Within hybrid DFT (HSE06), CaNi2Cu4 [I4/mmm, tetragonal] (remark: doubtful: it includes the strain energy of another functional's geometry) is found to have an energy of formation of 0.02 eV per atom.
Sr9Sn3O2 [P-3m1, trigonal] was studied in DFT (PBEsol), where its energy of formation equals -1.23 eV per atom.
Within DFT (r2SCAN), Cs2ThI2Br4 [I4/mmm, tetragonal] is found to have an energy of formation of -2.09 eV per atom.
Within DFT (PBEsol), Ag2HgGeS2Te2 [Fmm2, orthorhombic] is found to have an energy of formation of -0.12 eV per atom.
Within r²SCAN+D3(BJ), a two-dimensional structure of InGa5TeSe5 [Cm, monoclinic] (1-layer) is found to have an energy of formation of -0.56 eV per atom.
Zr3RhPd2Al3 [P-62m, hexagonal] was studied in hybrid DFT (HSE06) (remark: doubtful: it includes the strain energy of another functional's geometry), where its energy of formation equals -0.94 eV per atom.
CaLa [P4/nmm, tetragonal] was studied in DFT (PBEsol), where its energy of formation equals 0.03 eV per atom.
Within DFT (LDA), CoCu3Al [I4mm, tetragonal] (remark: doubtful: it includes the strain energy of another functional's geometry) is found to have an energy of formation of 0.03 eV per atom.
Within r²SCAN+rVV10, a two-dimensional structure of Mn2Ga2Se5 [P-3m1, trigonal] (1-layer) (remark: not the ground state) is found to have an energy of formation of -0.77 eV per atom.
Within hybrid DFT (HSE06), Zr4AgAu3Zn8 [Imm2, orthorhombic] is found to have an energy of formation of -0.35 eV per atom.
Within LAK, ordered Ta2Se1.5S1.5 [Pm, monoclinic] (remark: doubtful: it includes the strain energy of another functional's geometry) is found to have an energy of formation of -0.91 eV per atom.
Fe2Co5Pd5 [C2/m] was studied in PET-OMat-S (machine-learned potential), where its energy of formation equals 0.02 eV per atom.
Within r²SCAN+D4, AlGaSiO5 [Cmc21, orthorhombic] (remark: doubtful: it includes the strain energy of another functional's geometry) is found to have an energy of formation of -2.75 eV per atom.
MnAlSi [I4mm] was studied in vdW-DF-C09 (remark: doubtful: it includes the strain energy of another functional's geometry), where its energy of formation equals -0.43 eV per atom.
Within DFT (PBEsol), ZrTiSn [I4/mmm, tetragonal] is found to have an energy of formation of -0.50 eV per atom.
Within hybrid DFT (HSE06), Hf4NiGe [I422, tetragonal] (remark: doubtful: it includes the strain energy of another functional's geometry) is found to have an energy of formation of -0.45 eV per atom.
CaCdNb4O12 [C2/m, monoclinic] was studied in DFT (PBEsol), where its energy of formation equals -2.68 eV per atom.
Within PET-OMat-S (machine-learned potential), Sc4Ta2B3C [P1, triclinic] is found to have an energy of formation of -0.31 eV per atom.
Within r²SCAN+SOC, Ru3PtZn [C2/c, monoclinic] (remark: doubtful: it includes the strain energy of another functional's geometry) is found to have an energy of formation of 0.02 eV per atom.
IrGaO4 [I41md, tetragonal] was studied in MACE-MPA-0 (machine-learned potential), where its energy of formation equals -1.32 eV per atom.
PdAu2Al6 [Immm, orthorhombic] was studied in DFT (PBEsol), where its energy of formation equals -0.51 eV per atom.
A two-dimensional structure of tin ditelluride [R-3m, rhombohedral] (1-layer) was studied in r²SCAN+D3(BJ) (remark: doubtful: this method may have relaxed the cell to another structure than the given one), where its energy of formation equals -0.09 eV per atom.
Within DFT (r2SCAN), Rb2TiBr4I2 [C2/m] is found to have an energy of formation of -1.70 eV per atom.
Within MACE-MPA-0 (machine-learned potential), Cu2Pd5 [C2/m, monoclinic] is found to have an energy of formation of -0.06 eV per atom.